At the r²SCAN+rVV10 level, the (0001) surface plane of As1 Gd2 I2 [P-3m1, trigonal] shows a surface energy of 0.12 J/m2.

According to r²SCAN+rVV10, the Sr-Pt-In compound SrPtIn$_{6}$ [P4/mmm, tetragonal] has a bulk modulus of 62 GPa.

At the DFT (r2SCAN) level, Sr$_{2}$NiWO$_{6}$ (strontium nickel tungsten oxide) [I4/m, tetragonal] shows a magnetic moment of 0.00 μB/atom.

According to DFT (r2SCAN), Gd$_{2}$W$_{2}$O$_{9}$ (gadolinium tungsten oxide) [P2$_{1}$/c, monoclinic] has a density of 8.51 g/cm³, an energy above competing phases of 0 meV/atom and a cohesive energy of 6.79 eV/atom.

At the DFT (PBEsol) level, Ti$_{5}$P$_{3}$ (titanium phosphide) [P6$_{3}$/mcm, hexagonal] shows a density of 4.91 g/cm³, an energy above competing phases of 16 meV/atom and a states at Fermi level of 1.14 per eV per atom. Experiment gives it a density of 4.82 g/cm³ (X-ray).

At the the study of doping limits (r²SCAN+rVV10, against HSE06's band edges) level, Sb2 Se5 Sn2 [P-3m1, trigonal] shows a n-type doping limit below the conduction-band bottom of 0.31 eV and a p-type doping limit above the valence-band top of -0.01 eV.

According to r²SCAN+rVV10, the (102) surface plane of Ga2 Si1 Te1 [I-42d, tetragonal] has a surface energy of 0.85 J/m2.

At the HSE06+MBD-FI (on r²SCAN+rVV10's structures) level, NaCHN$_{4}$·H$_{2}$O [Pmma, orthorhombic] (scheme: MBD-FI, parts: layers) (remark: unreliable with an alkali metal) shows an exfoliation energy in HSE06+MBD-FI of 52.9 meV/Å².

At the DFT (r2SCAN) level, Ti$_{5}$S$_{2}$ (titanium sulfide) [C2/c, monoclinic] shows a density of 4.72 g/cm³, an energy above competing phases of 77 meV/atom, a cohesive energy of 5.16 eV/atom and a states at Fermi level of 0.78 per eV per atom.

According to hybrid DFT (HSE06), Ba5Nb2O10 [Cmc21] has a theoretical band gap of 4.17 eV.

According to DFT (r2SCAN), Be2 P4 Pb1 Si1 [I-4, tetragonal] has a density of 4.19 g/cm³, an energy above competing phases of 126 meV/atom and a cohesive energy of 3.83 eV/atom.

At the DFT (r2SCAN) level, Sn$_{16}$O$_{31}$ (tin oxide) [Fmm2, orthorhombic] (treated as non-magnetic) shows a density of 6.85 g/cm³ and a cohesive energy of 4.80 eV/atom.